First-principles data

thermal ALD of WSi2 on Si-terminated tetragonal WSi2(112) from WBr5, then SiCl4, then H2, doses: 10 Pa for 2 s then 100 Pa for 10 s then 100 Pa for 10 s, with 5 s purges by a mean-field microkinetic model on optB88-vdW//rev-vdW-DF2 (worse than guessing on published processes) (remark: this model missed its lab check; growth from the precursor alone may be false; some by-products' volatility is assumed; saturation is unsure, as dense layers rebuild the surface; no growth of WSi2; that may be false, as this functional puts deposition too far uphill) → net Si atom uptake per ALD cycle at 100 °C 0.00 atoms/nm², net W atom uptake per ALD cycle at 100 °C 0.00 atoms/nm²
Si-terminated TiSi<sub>2</sub>(111) surface (C54 structure) dosed in turn with Ti(C<sub>6</sub>H<sub>6</sub>)<sub>2</sub>, SiCl<sub>4</sub> and H<sub>2</sub> during thermal ALD of TiSi<sub>2</sub>, doses: 10 Pa for 2 s then 100 Pa for 10 s then 100 Pa for 10 s, with 5 s purges by a mean-field microkinetic model on optB88-vdW//rev-vdW-DF2 (worse than guessing on published processes) (remark: this model missed its lab check; the model has no sink for the precursor's carbon, so any that stays limits growth; saturation is unsure, as dense layers rebuild the surface; no growth of TiSi2, with solid TiC favoured; that may be false, as this functional puts deposition too far uphill; the lack of growth may be false, as a ligand can't leave in the model) → net Si atom uptake per ALD cycle at 100 °C 0.00 atoms/nm², net Ti atom uptake per ALD cycle at 100 °C 0.00 atoms/nm²
TaSi<sub>2</sub>-on-TaSi<sub>2</sub>(10-12) thermal ALD (Si-terminated starting surface, Ta(CH<sub>3</sub>O)<sub>5</sub> pulse then Si<sub>2</sub>H<sub>6</sub> pulse), doses: 10 Pa for 2 s then 100 Pa for 10 s, with 5 s purges by a mean-field microkinetic model on optB88-vdW//rev-vdW-DF2 (worse than guessing on published processes) (remark: this model missed its lab check; growth from the precursor alone may be false; the model has no sink for the precursor's carbon, so any that stays limits growth; saturation is unsure, as dense layers rebuild the surface; no growth of TaSi2, with solid C favoured; that may be false, as this functional puts deposition too far uphill) → net Si atom uptake per ALD cycle at 200 °C 0.00 atoms/nm², net Ta atom uptake per ALD cycle at 200 °C 0.00 atoms/nm²